DFT results

[OFR2] BaBiCaO6Sn (#216), P = 6 GPa: D(E) averaged from about 0.2 eV below to about 0.2 eV above EF = 0.102 states/eV per atom
[GGA-PBEsol] MnPd2Sn (#225): ρ = 10.16 g/cm^3, mean NN distance = 2.737 Å, lattice parameter a = 6.321 Å, average Sn-site bond length (12 nearest neighbors) = 2.878 Å [experiment: a = 6.38 Å (L21, 298 K)]
[rev-vdW-DF2] AgFO2 (#20): atomic volume = 13.1 A^3/atom
[GGA-PBEsol] FrKNaBi (P-3m1), on the lattice of FrKNaSb: C44 = 8.33 GPa, Poisson's ratio (Hill) = 0.259, longitudinal sound velocity vl (polycrystalline) = 2.225 km s⁻¹, polycrystalline transverse sound velocity = 1.269 km s⁻¹, Debye characteristic temperature from elastic data = 121.1 K
[MS-PBEl] RuFeNi4 (Pmmm): magnetization M = 0.76 μB per atom
[HSE06 hybrid DFT] Cu5La (#216), constrained to the LaAg5 lattice: D(E) averaged from about 0.2 eV below to about 0.2 eV above EF = 0.648 states/eV per atom
[GGA-PBEsol] A15 PdV3 (#223), uniaxial [111] strain of +1.5%: D(E) averaged from about 0.2 eV below to about 0.2 eV above EF = 1.601 states/eV per atom, ΔE vs. the undeformed cell = 1.617 meV per atom, uniaxial stress σ (positive in tension) = 2.656 GPa
[DFT-LDA] GeMn3Sn2 (#191), FM (remark: doubtful: it includes the strain energy of another functional's geometry): ΔEf = 0.13 eV atom⁻¹
[GGA-PBEsol] Ag3NO3Se (#161), uniaxial [1-100] strain of +1.5% (remark: doubtful): reciprocal of the direction-averaged inverse hole effective mass = 1.356 m_0
[HSE06+D3] Se10Sn2TiZr2 (#156), uniaxial [1-100] strain of -2.4%: theoretical band gap = 0.66 eV
[TPSS] MnB2 (P6/mmm), on the lattice of NbB2: D(E) averaged from about 0.2 eV below to about 0.2 eV above EF = 0.445 states/eV per atom, average band velocity magnitude at EF = 2.846 10⁵ m/s, spin polarisation near the Fermi level = 59.28 %, maximum local spin moment = 3.049 Bohr magnetons [experiment: unstrained MnB2 (P6/mmm): ordered moment = 2.6 μB (for Mn, 77 K)]
[AM05] Al3Ni2Pt (#156): ΔEf = -0.37 eV atom⁻¹
[PET-MAD-S 1.6 (machine-learned potential)] CsF4Rb (#12): atomic volume = 20.5 A^3/atom
[WC] BaLi2O2 (#141): ΔEf = -2.09 eV atom⁻¹
[r2SCAN meta-GGA] UPd2Al3 (P6/mmm) (remark: not the ground state; doubtful; without LO-TO splitting): top zone-centre optical mode = 448 cm-1
[SevenNet-0 (machine-learned potential)] CoNi4Pd4 (#139): softest optical mode frequency at q = 0 (negative if unstable) = 95.58 cm-1